{"formula": "vacancy on the Ge site near the interface of SiO2 and relaxed Si0.25Ge0.75 (001)", "case": "distance into Si0.25Ge0.75 from interface 2: 6.1 Å, first coordination shell of 3 Ge and 1 Si", "xc": "TASK", "remark": "one site in one model; a nearby site is lower; a lower state of another sort isn't counted; the same calculation in HSE06 missed its lab check", "effective correlation energy U (charge -1) [eV]": 0.43, "effective correlation energy U (charge -2) [eV]": 0.34, "effective correlation energy U (charge -3) [eV]": 0.26}
{"formula": "Si at the Ir/β-Si3N4 coincidence phase boundary, (111) plane of Ir against (0001) plane of β-Si3N4", "case": "Γ = 1/1.60 atoms/nm², 25:3 interface supercell, twisted by 30°, Si3N4 lattice strained 3.2% and 3.2%", "xc": "r²SCAN", "remark": "this method missed its lab check; an idealized interface, with no sites tried inside the Si3N4; the fracture surfaces are metastable", "Rice-Wang change in the work of separation per solute atom (negative if embrittling) (solute on the Ir fracture surface) [eV]": 0.49, "change in the work of separation per area (solute on the Ir fracture surface) [J/m²]": 0.05}
{"formula": "initially bare anatase TiO2(001), after adsorbing 3.1 HBr per nm²", "case": "removal of one surface atom as H2O(g), 1.28 nm² cell", "xc": "rev-vdW-DF2//r²SCAN+rVV10", "remark": "not checked against measurements; a rebuilt layer, which a real surface needn't reach; an upper bound; the starting surface has a lower form", "removal energy (at the easiest site found, with any ligands taken from the surface) [eV]": 0.98}
{"formula": "a-InGaO (In:Ga = 1:2)", "case": "O atom (bonded to 1 In and 2 Ga; 3.46 Å from the defect) at interstitial H (charge -1; as H on metal; nearest metals Ga at 1.5 Å, Ga at 2.8 Å, Ga at 3.0 Å, Ga at 3.3 Å and In at 3.4 Å)", "xc": "r²SCAN", "remark": "such values missed their lab check; a learned potential made the glass; usually not the lowest form at this charge", "quadrupole coupling C_Q of ¹⁷O [MHz]": 4.70, "field-gradient asymmetry η": 0.81}
{"formula": "InGaZnO4", "sg": "No. 10", "case": "gallium on the zinc site adjacent to the oxygen self-interstitial, ordered-cation model, N↑ − N↓ equivalent to 0 μB at q = +1 and 1 μB at q = 0, q = +1 not in its lowest-energy configuration but a metastable one", "xc": "HISS", "remark": "a lower electronic state was found; one charge is never the lowest (negative U); the pair isn't bound at some charges; one vibration describes it poorly; such values missed their lab check", "Huang Rhys factor (charge +1, from the geometry of charge 0)": 92, "effective phonon energy (charge +1, along the +1/0 configuration coordinate) [meV]": 36, "effective phonon energy (charge 0, along the +1/0 configuration coordinate) [meV]": 33}
{"formula": "α-cristobalite SiO2(101) with 4.9 single silanols per nm²", "case": "band of the antisymmetric Hf-Cl stretch of Cl bonded to Hf (one mode per cell) at the reacting site after the step Ge-O-H* + HfCl4 → Ge-O-HfCl3* + HCl (earlier: GeCl4 binds at O-H and loses Cl as HCl, then H2O replaces the grafted group's Cl with OH, releasing HCl (three times)), 1.6 nm² cell", "xc": "PBEsol", "remark": "the product may have lower forms", "mean length of the stretching bonds [Å]": 2.420}
{"formula": "Ru(Me-amd)(CO)2 adsorbed on Ru(10-15) precovered with 23.6 B per nm²", "case": "1.69 nm² cell, Me-amd: N,N'-dimethylacetamidinate", "xc": "rev-vdW-DF2", "remark": "this method missed its lab check on clean surfaces; the search may have missed a lower arrangement of the layer; it binds differently on the clean surface", "change in adsorption energy from the clean surface (positive if weaker) [eV]": 0.15}
{"formula": "amorphous In-Ga-Zn oxide (In:Ga:Zn = 1:3:6)", "case": "O atom (bonded to 1 Ga and 3 Zn; 3.33 Å from the defect) at an O vacancy holding one H (charge +1; as H on metal; the missing O was bonded to 1 Ga and 3 Zn; nearest metals Ga at 1.8 Å, Zn at 2.0 Å, Zn at 2.3 Å, Zn at 2.8 Å and Ga at 3.4 Å)", "xc": "r²SCAN", "remark": "not checked against measurements; a learned potential made the glass; without the cell's charged background, about 0.2 eV higher per unit of positive charge; with the core hole its sign may differ", "initial-state O 1s binding-energy shift (relative to its element's mean in the defect-free film) [eV]": 0.60, "initial-state O 1s binding-energy shift (relative to the same atom without the defect) [eV]": -0.08}
{"formula": "O vacancy with added NH near the interface of SiO2 on Si0.75Ge0.25(001) strained to Si", "case": "located in Si0.75Ge0.25, interface 1 at a distance of 0.3 Å", "xc": "r²SCAN", "remark": "one site in one model; shallow levels aren't counted", "stable charge across the gap of Si0.75Ge0.25 [e]": 0.00}
{"formula": "amorphous Al2O3 on amorphous InGaZnO4", "case": "O vacancy with added S (charge +4; 5.3 Å into the amorphous Al2O3 from the interface; nearest its centre are S at 0.0 Å, O at 1.6 Å and O at 1.6 Å) in a stack", "xc": "PBEsol on HSE06 geometries", "remark": "atoms' shifts narrowly missed their lab check; one small model of the interface; includes a wider rearrangement of the stack; atoms move off their sites", "initial-state Al 2p binding-energy shift caused by the defect (one atom 3.2 Å from the defect's centre) [eV]": 0.88, "initial-state Al 2p binding-energy shift caused by the defect (one atom 3.3 Å from the defect's centre) [eV]": 0.93, "initial-state O 1s binding-energy shift caused by the defect (one atom 3.3 Å from the defect's centre) [eV]": 1.84, "initial-state Al 2p binding-energy shift caused by the defect (one atom 3.4 Å from the defect's centre) [eV]": 1.04}
{"formula": "single I atom bound to the Rh(111) slab already carrying 1.9 C2H5C5H4 fragments per nm²", "case": "1.57 nm² of surface per periodic cell", "xc": "rev-vdW-DF2", "remark": "this method missed its lab check on clean surfaces; the clean surface's cell may differ in width", "change in adsorption energy from the clean surface (positive if weaker) [eV]": 0.10}
{"formula": "Ta2C", "sg": "No. 164", "case": "iron interstitial", "xc": "optB86b-vdW on r²SCAN geometries", "magnetic moment of Fe [μB]": 0.93}
{"formula": "pristine Si(100) in the p(2×2) buckled-dimer reconstruction after an uptake of 1.7 Br atoms nm⁻²", "case": "recoil ejection of SiBr from the surface, center-of-mass impulse on SiBr along the outward normal, with its Si atom 2.08 Å below the highest atom and 3 Si-Si bonds to the substrate, cell area 1.18 nm², T = 0 K", "xc": "r²SCAN molecular dynamics", "remark": "not checked against measurements", "outward kinetic energy left to the SiBr once it has escaped (estimated after a recoil of 16.93 eV) [eV]": 7.67, "outward kinetic energy left to the SiBr once it has escaped (estimated after a recoil of 21.08 eV) [eV]": 13.00}
{"formula": "amorphous In-Ga-Zn oxide (In:Ga:Zn = 1:2:1)", "case": "O atom (bonded to 2 Ga and 2 Zn; 4.00 Å from the defect) at an O vacancy (charge +2; the missing O was bonded to 1 In, 1 Ga and 1 Zn; nearest metals Zn at 2.5 Å, In at 2.8 Å, Ga at 2.9 Å, Ga at 3.2 Å and Zn at 3.3 Å)", "xc": "LAK on r²SCAN geometries", "remark": "such values missed their lab check; a learned potential made the glass", "quadrupole coupling C_Q of ¹⁷O [MHz]": -1.93}
{"formula": "Co", "sg": "No. 194", "case": "unsupported (10-10) film with a thickness of 2.98 nm, made, 28 atomic planes, both surfaces ending in Co 0.71 Å above the adjacent plane as cut", "xc": "RPBE on rescaled PBEsol geometries", "remark": "not checked against measurements", "excess energy over the bulk crystal (0 K) [eV/atom]": 0.091, "excess energy per nominal surface area (0 K) [J/m²]": 2.00}
{"formula": "Mn at the Ir Σ3 (111)[1-10] symmetric tilt GB (fcc)", "case": "most stable site, solute coverage of 1 atom per 0.77 nm²", "xc": "r²SCAN", "shortest Mn-Ir distance from the solute [Å]": 2.71, "Bader charge of the Mn solute [e]": 1.00, "Hirshfeld magnetic moment of the Mn solute [μB]": 3.47, "Voronoi volume of the Mn solute [Å³]": 14.1}
{"formula": "amorphous In2O3", "case": "H atom (neighbours In at 1.74 Å (which has 4 O); nearest O at 2.33 and 2.60 Å; H at 1.64 Å) at two interstitial H from a split H2 (charge 0; as one H on metal and a hydroxyl; the metals nearest to either H are In at 1.7 Å, In at 2.7 Å, In at 2.8 Å, In at 2.9 Å and In at 3.2 Å)", "xc": "r²SCAN", "remark": "such values missed their lab check, which had only other elements; a learned potential made the glass; includes a lasting rearrangement of the glass", "quadrupole coupling C_Q of ²H [MHz]": 0.061, "field-gradient asymmetry η": 0.13}
{"formula": "cubic Y2O3", "sg": "No. 206", "case": "tin replacing yttrium, charge 0, spin 1/2, on the Y site with 6 O at a mean 2.28 Å, about S6 symmetry, nucleus: Y with 6 O at 2.25 to 2.33 Å, 4.0 Å from the atom with the most spin, mean of 6 alike", "xc": "PBEsol on HSE06 geometries", "remark": "this charge is never the stable one; the isotropic part lacks core polarization", "isotropic ⁸⁹Y hyperfine coupling a [MHz]": -4.17, "axial ⁸⁹Y hyperfine coupling b (A∥ = a + 2b) [MHz]": -0.30}
{"formula": "MgO", "sg": "Fm-3m", "case": "B on Mg's site, net spin 0 μB at charge +1 and 1 μB at charge 0", "xc": "r²SCAN", "remark": "such values missed their lab check", "relaxation energy (charge +1, from the geometry of charge 0) [eV]": 1.93, "Huang Rhys factor (charge +1, from the geometry of charge 0)": 24, "effective phonon energy (charge +1, along the +1/0 configuration coordinate) [meV]": 78, "effective phonon energy (charge 0, along the +1/0 configuration coordinate) [meV]": 76, "emission width at 0 K (hole capture at charge 0) [eV]": 0.88}
{"formula": "fluorine-terminated m-ZrO2(-111) with a F surface density of 18.0 nm⁻²", "case": "reaction Zr(OiPr)2* + 2 F* → Zr vacancy + ZrF2(OiPr)2(g) at a top Zr atom (originally bonded to 6 F; already out on the surface, 6.4 Å from its lattice site), after surface restructuring, in a cell of 1.33 nm²", "xc": "ωB97M-V//r²SCAN+rVV10", "remark": "not checked against measurements; includes a rearrangement of the surface; the last uptake includes an O atom's return to its site; the surface has many rebuilt forms, and lower ones may exist; the surface is metastable, as it has a lower form", "desorption energy of the etch product [eV]": 3.43}
{"formula": "a-InGaO (In:Ga = 2:1)", "case": "O atom (bonded to 2 In and 1 Ga; to 3 In and 1 Ga without the defect; 1.72 Å from the defect) at interstitial H (charge -1; as a hydroxyl; nearest metals Ga at 2.3 Å, In at 2.4 Å, In at 2.5 Å, In at 2.7 Å and In at 2.8 Å)", "xc": "HSE06 on r²SCAN geometries", "remark": "such values missed their lab check; a learned potential made the glass; it may ionize in a larger cell; metals trap two of the electrons, and in HSE06 such forms are almost never as stable as charge +1", "quadrupole coupling C_Q of ¹⁷O [MHz]": 5.56}
{"formula": "the reaction Si2H6* → 2 SiH3* on Si-terminated tetragonal MoSi2(112) precovered with 6.5 Br per nm²", "case": "1.24 nm² cell", "xc": "harmonic transition-state theory on rev-vdW-DF2", "remark": "this method missed its lab check on clean surfaces' barriers; the surface itself rearranges; the layer rearranges into a higher form than its reference, and a lower one may exist; the layer has a lower arrangement that the search missed; DFT didn't follow the whole path", "log10 of the backward rate constant in s⁻¹ (300 °C, per site at unit coverages)": -2.3}
{"formula": "the reaction cyclo[C(CHCH2)CCCHCH]* → cyclo[C(CHCH)CCCHCH]* + H* on Al-terminated NiAl(100)", "xc": "r²SCAN+rVV10//rev-vdW-DF2", "remark": "the same calculation in rev-vdW-DF2 missed its lab check", "activation barrier from the adsorbed reactant [eV]": 0.83}
{"formula": "MoF6* + Si* -> MoF5* + SiF* on Mo (111)", "xc": "RPBE//rev-vdW-DF2", "remark": "the path may rise further; only an estimate, as no saddle converged", "activation barrier from the separately adsorbed reactants [eV]": 0.80}